Si0.5Ge0.5(100), with OH on each dimer's Si and H on its Ge, on alternate sides of the row, after replacing 0.8 OH per nm² by Cl, removal of one surface atom as GeCl(g), 1.23 nm² cell
functional: HSE06//r2SCAN+rVV10
remark: not checked against measurements; an upper bound; one random arrangement of the alloy
removal energy (at the easiest site found, with any ligands taken from the surface): 5.14 eV

fragmentation of gas-phase InH(OH2)⁺ to H2O⁺ and neutral InH
functional: ωB97M-V//ωB97X-D3(BJ)
remark: not checked against measurements
dissociation energy at 0 K: 5.53 eV

BaSnO3 with the perovskite structure, coherently strained (001) film, biaxial ε_∥ = -1%, I4/mcm symmetry, referred to pseudocubic axes with b ≥ a
functional: LDA
remark: not checked against measurements; functionals give different space groups
lattice constant a: 4.044 Å
lattice constant b: 4.044 Å
lattice constant c: 4.120 Å
volume per formula unit: 67.38 Å³
mean bond angle at the anions that join octahedra: 174.0 degrees

wurtzite ZnO alloyed with Mg at 66.7% of the cation sites, biaxially strained (+2%) (0001) film, single Mg32Zn16O48 SQS, coherent polarization reversal through the layered hexagonal phase
functional: r²SCAN
remark: the same calculation in r2SCAN+rVV10 missed its lab check; real films switch at far lower fields
intrinsic coercive field from the path's steepest slope (forward): 7.6 MV/cm
intrinsic coercive field from the path's steepest slope (backward): 7.6 MV/cm

MoN (Pnma, #62), Cu at the N position (CuN)
functional: r²SCAN
Bader charge of Cu: -0.61 e
magnetic moment of Cu: 0.0 μB
relaxation volume: 8.5 Å³
shortest Cu-Mo distance: 2.34 Å
shortest Cu-N distance: 2.84 Å

N_O at the 180° domain wall on (100) in polar orthorhombic Hf0.5Zr0.5O2 (space group Pca2_1), with the tetragonal pattern reversed and the polar layers in register, cations ordered in planes that alternate along c, charge -1, defect at (0.25, 0.75, 0.25) of the non-polar parent's cell, 3-fold O site, one defect per 51 Å² of wall
functional: HSE06 on r2SCAN+rVV10 geometries
remark: not checked against measurements; the wall doesn't stay at some places; uncorrected for its images' field, which can attract the wall
binding energy to the wall (positive if they attract): 0.031 eV

α-cristobalite SiO2(101) with 4.9 Cl per nm², Mo(CO)6 adsorbed, 1.63 nm² cell, gas at 10 Pa
functional: transition-state theory on r2SCAN+rVV10
remark: not checked against measurements
log10 of the equilibrium fractional coverage by the intact molecule, ignoring reactions (250 °C): -9.2

clean monoclinic ZrO2(001) substrate after H2O adsorption, coverage 0.93 per nm², reacted: split into OH (on Zr) and H (on O), 1 O-H bond opened
functional: RPBE-D3//r2SCAN+rVV10
remark: the surface is metastable, as it has a lower form; other products may be lower
reactive adsorption energy from the gas (negative if exothermic): -1.94 eV

lone rhodium (Rh) atom on free-standing monolayer hexagonal BN with a single B vacancy whose 3 surrounding atoms are O-substituted
functional: rev-vdW-DF2 on r2SCAN+rVV10 geometries
remark: the same calculation in r2SCAN+rVV10 missed its lab check
binding energy (at its deepest site, against the free atom, positive if bound): 1.36 eV
energy relative to the free atom (at the transition state for passing through): 0.25 eV
energy relative to an adatom on the pristine sheet (at its deepest site): -0.03 eV
energy relative to an adatom on the pristine sheet (at the transition state for passing through): 1.58 eV

decomposition of adsorbed CHCCHCHCHC to adsorbed CCHCHCHC and adsorbed CH on the Ir(111) surface
functional: rev-vdW-DF2
C-C distance in the transition state (breaking bond): 1.83 Å
magnitude of the transition state's imaginary frequency (rigid slab): 511 cm-1
net Bader charge on the adsorbate in the transition state: -0.73 e
zero-point correction to the forward barrier: -0.09 eV

amorphous InGaZnO_x (In/Ga/Zn molar ratio 4/2/3), Zn atom (bonded to 4 O at 1.90 to 2.02 Å), defect-free, melt-quenched sample 5
functional: HSE06 on r2SCAN geometries
remark: such values missed their lab check; a learned potential made the glass
quadrupole coupling C_Q of ⁶⁷Zn: -15.8 MHz

wurtzite ZnO (P63mc), Mg on Zn's site, neutral, averaged over directions
functional: r2SCAN + T-matrix and Boltzmann transport
remark: this method missed its lab check
threshold defect concentration (lowering the lattice thermal conductivity at 300 K by 10%): 9.9e+19 cm⁻³

dissociative electron attachment to gas-phase CH3CF3 yielding CF3CH2⁻ + H, parent molecule: 1,1,1-trifluoroethane
functional: B2GP-PLYP-D3(BJ)//ωB97X-D3(BJ)
remark: not checked against measurements
thermochemical threshold energy at 0 K: 3.03 eV

manganese at the coincidence-lattice interface of molybdenum (110) with the (0001) face of β-phase Si3N4, Γ = 1/1.05 atoms/nm², 15:2 interface supercell, twisted by 19.5°, Si3N4 lattice strained 3.6% and 1.5%
functional: RPBE
remark: the same calculation in r2SCAN missed its lab check; an idealized interface, with no sites tried inside the Si3N4; the fracture surfaces are metastable
Rice-Wang change in the work of separation per solute atom (negative if embrittling) (solute on the Mo fracture surface): 0.16 eV

removal of one iodine atom from an isolated GaHI2 molecule to leave GaHI
functional: ωB97M-V//ωB97X-D3(BJ)
remark: not checked against measurements
bond dissociation energy at 0 K: 2.94 eV

Mo (Im-3m), free-standing 1.37 nm thick (111) film, 15 atomic layers, 300 K, current along [10-1]
functional: r²SCAN
remark: not checked against measurements
ballistic conductance per width: 8.21 G₀/nm
ballistic conductance per cross-sectional area: 0.466 ×10¹⁵ S/m²
ratio to the bulk's ballistic conductance per area: 0.405
ratio to the bulk's conductivity (at the same constant relaxation time): 0.126

HfZrO4 (Pc), Al on Zr's site next to a vacancy of O, polar orthorhombic phase, Hf and Zr in alternate (001) planes, charge +2, spin 1/2, on the O site with 2 Hf and 2 Zr at a mean 2.19 Å, about C1 symmetry, nucleus: O with 2 Zr at 2.04 to 2.29 Å and 1 Hf at 2.07 Å, 2.61 Å from the atom with the most spin
functional: PBEsol on HSE06 geometries
isotropic ¹⁷O hyperfine coupling a: -11.6 MHz
axial ¹⁷O hyperfine coupling b (A∥ = a + 2b): -15.0 MHz
quadrupole coupling eQVzz/h of ¹⁷O: 1.69 MHz
net spin on the atom (in its Voronoi cell): 0.095 electrons

C2H4 adsorbate on a hydroxylated monoclinic HfO2(-111) surface with terminal and bridging OH coverages of 2.3 and 2.3 per nm², respectively, molecular adsorbate, areal density 0.76 nm⁻²
functional: HSE06-D3//r2SCAN+rVV10
remark: not checked against measurements
adsorption energy (negative if bound): -0.60 eV

Si(001)-2×1 with adsorbed H on all spectator sites, band of the Ge-H stretch of GeH2 bonded to two Si (the higher in wavenumber of 2 such; one mode per cell) at the reacting site before the step Cl* + H* → HCl(g) (with both atoms from the first of two neighbouring top atoms that aren't dimerised (SiH-Cl and GeH-H); each site atom also has an outer H), computational cell 2.4 nm² in area
functional: GGA-PBEsol
mean length of the stretching bonds: 1.537 Å

Mg3Au (P63cm), r2SCAN structure
functional: HSE
mean Fermi velocity: 10.6 ×10⁵ m/s

low-density a-InGaZnO4 model with ρ = 5.53 g·cm⁻³, O atom (of those within 4 Å) whose 1s level changes most at interstitial H (charge -1)
functional: r²SCAN
remark: such values missed their lab check; a learned potential made the glass; some sites include a lasting rearrangement of the glass; most sites probably have a lower form
size of the quadrupole coupling C_Q of ¹⁷O (mean over the 4 sites where it's bonded to 2 In, 1 Ga and 1 Zn): 2.87 MHz

Pca2₁ Hf0.5Zr0.5O2 with Y on 6.25% and Ta on 6.25% of the cation sites, cell and ions relaxed to zero stress, single Hf14Zr14Y2Ta2O64 SQS cell, single-domain state, 1 along the long axis, 3 along P measured from the fluorite phase
functional: r²SCAN
remark: not checked against measurements
elastic constant C44: 89 GPa
elastic constant C55: 85 GPa
elastic constant C66: 124 GPa

gas-phase dissociation TeCl(OiPr) → TeCl + OiPr
functional: PBE0-D3(BJ)//ωB97X-D3(BJ)
remark: not checked against measurements
bond dissociation energy at 0 K: 2.19 eV

hydroxylated MgO (111) surface carrying 13.1 bridging OH per square nanometre, reaction O-H* + Hf(NMe2)4 → O-Hf(NMe2)3* + HNMe2 (first ligand exchange), slab model with a 0.91 nm² lateral cell
functional: r2SCAN+rVV10
remark: this method missed its lab check on barriers; crowded by its periodic images
activation barrier (from the adsorbed state): 0.35 eV
transition-state energy (relative to the separated reactants): -0.72 eV
reverse barrier (from the adsorbed products): 1.26 eV

amorphous InGaZnO_x (In/Ga/Zn molar ratio 1/2/1), Zn atom (bonded to 5 O; 3.61 Å from the defect) at interstitial H (charge +1; as a hydroxyl; nearest metals Zn at 2.4 Å, Zn at 2.5 Å, Zn at 2.7 Å, Ga at 3.1 Å and Ga at 3.1 Å)
functional: LAK on r2SCAN geometries
remark: such values missed their lab check; a learned potential made the glass
quadrupole coupling C_Q of ⁶⁷Zn: 13.8 MHz

amorphous Al2O3 with 7.2×10¹⁴ OH/cm², inhibitor layer of hexanethiol (bound by HexSH + OH* → C6H13S* + H2O), 1.11 nm² of surface per supercell
functional: optB88-vdW//r2SCAN+rVV10
remark: r2SCAN+rVV10 missed its lab check on layers' densities and losses; one patch of a glass that a learned potential made; the slab has a lower form
saturation coverage (until sites run out or further molecules gain over 0.5 eV less than the first): 4.5 molecules per nm²

otherwise hydrogen-terminated silicon (001)-(2×1) with one carbon atom just below the adsorption site, reaction Ge2H6(g) → GeH3* + GeH3* (dissociative adsorption) at the two atoms of one dimer (bare Si and bare Si), slab model with a 2.36 nm² lateral cell
functional: transition-state theory on HSE06-D3(BJ)//r2SCAN+rVV10 with a ωB97M-V cluster correction
remark: r2SCAN+rVV10 missed its lab check on barriers; a lower path may exist
log10 of the rate of crossing the barrier in s⁻¹ (from the gas at 1 Torr, per free site, 400 °C): -0.4
log10 of the rate of crossing the barrier in s⁻¹ (from the gas at 1 Torr, per free site, 600 °C): 0.0
log10 of the rate of crossing the barrier in s⁻¹ (from the gas at 1 Torr, per free site, 800 °C): 0.3
log10 of the rate of crossing the barrier in s⁻¹ (from the gas at 1 Torr, per free site, 1000 °C): 0.6
log10 of the rate constant of crossing the barrier in s⁻¹ (from the adsorbed state, 400 °C): 6.1
log10 of the rate constant of crossing the barrier in s⁻¹ (from the adsorbed state, 600 °C): 7.5

gas-phase dissociation TaMe2⁺ → TaMe⁺ + CH3
functional: ωB97M-V//ωB97X-D3(BJ)
remark: not checked against measurements
dissociation energy at 0 K: 3.40 eV

SnLa (Cmcm, #63), at the r2SCAN equilibrium geometry, lattice constants ordered c < a < b
functional: LAK + Boltzmann transport with a constant relaxation time
remark: the same calculation in r2SCAN missed its lab check on Hall coefficients for a constant mean free path; so anisotropic that a polycrystal's value can lie far from the mean
ordinary weak-field Hall coefficient at 295 K (negative if electron-like) (field along a): 1.51 ×10⁻¹⁰ m³/C
ordinary weak-field Hall coefficient at 295 K (negative if electron-like) (field along b): 12.8 ×10⁻¹⁰ m³/C
ordinary weak-field Hall coefficient at 295 K (negative if electron-like) (field along c): 5.72 ×10⁻¹⁰ m³/C
ordinary weak-field Hall coefficient at 295 K (negative if electron-like) (averaged over directions): 6.68 ×10⁻¹⁰ m³/C

CsCl-type AlNi
functional: PBEsol + Boltzmann transport
remark: the same calculation in r2SCAN missed its lab check
phonon-limited resistivity at 295 K: 5.34 μΩ cm
phonon-limited resistivity at 373 K: 6.97 μΩ cm
phonon-limited resistivity at 673 K: 13.0 μΩ cm

Cu(hfac)2 adsorbed on Al-terminated θ-CuAl2(001) precovered with 15.9 Al per nm², 1.83 nm² cell, hfac: hexafluoroacetylacetonate
functional: r2SCAN+rVV10//rev-vdW-DF2
remark: the same calculation in rev-vdW-DF2 missed its lab check on clean surfaces; it may split as it lands; it binds differently on the clean surface
change in adsorption energy from the clean surface (positive if weaker): 1.78 eV

A15 Mo3Si (Pm-3n)
functional: GGA-PBEsol
remark: not checked against measurements
ballistic conductance per area (across the (001) plane): 0.800 ×10¹⁵ S/m²
ballistic conductance per area (across the (110) plane): 0.767 ×10¹⁵ S/m²
ballistic conductance per area (across the (111) plane): 0.767 ×10¹⁵ S/m²
ballistic conductance per area (mean over all planes): 0.781 ×10¹⁵ S/m²